NaGaTe2 (I4/mcm); the study of doping limits (r²SCAN, against HSE06's band edges); n-type doping limit below the conduction-band bottom: 0.079 eV; p-type doping limit above the valence-band top: -0.14 eV
PrAlO3 (R-3c); the study of doping limits (r²SCAN, against HSE06's band edges); n-type doping limit below the conduction-band bottom: 0.15 eV; p-type doping limit above the valence-band top: 0.90 eV
CdMgP4Sn2 (I-4); the study of doping limits (r²SCAN, against HSE06's band edges); n-type doping limit below the conduction-band bottom: -0.05 eV; p-type doping limit above the valence-band top: 0.51 eV
wurtzite CdSe (P6_3mc); the study of doping limits (r²SCAN, against HSE06's band edges); n-type doping limit below the conduction-band bottom: -0.98 eV; p-type doping limit above the valence-band top: -0.23 eV
N2SrZr (R-3m); the study of doping limits (r²SCAN, against HSE06's band edges); n-type doping limit below the conduction-band bottom: -1.20 eV; p-type doping limit above the valence-band top: 0.66 eV
tetragonal CaO3Ti perovskite; the study of doping limits (r²SCAN, against HSE06's band edges); n-type doping limit below the conduction-band bottom: -0.65 eV
MgGeP2 (I-42d); the study of doping limits (r²SCAN+rVV10, against HSE06's band edges); n-type doping limit below the conduction-band bottom: 0.15 eV; p-type doping limit above the valence-band top: 0.38 eV; higher doping limit: 0.38 eV
rutile O2Ti; the study of doping limits (r²SCAN, against HSE06's band edges); n-type doping limit below the conduction-band bottom: -0.349 eV; p-type doping limit above the valence-band top: 1.24 eV
Ag2Ga2Se3S (C2); the study of doping limits (r²SCAN, against HSE06's band edges); n-type doping limit below the conduction-band bottom: 0.368 eV; p-type doping limit above the valence-band top: -0.16 eV
Ca4O5Sr (C2/m); the study of doping limits (r²SCAN, against HSE06's band edges); n-type doping limit below the conduction-band bottom: 0.02 eV; p-type doping limit above the valence-band top: 0.07 eV
calcite-type CCdO3; the study of doping limits (r²SCAN, against HSE06's band edges); n-type doping limit below the conduction-band bottom: 0.51 eV; p-type doping limit above the valence-band top: 0.38 eV
Sr5Ca3Si4 (Pm); the study of doping limits (r²SCAN, against HSE06's band edges); n-type doping limit below the conduction-band bottom: -0.56 eV; p-type doping limit above the valence-band top: -0.10 eV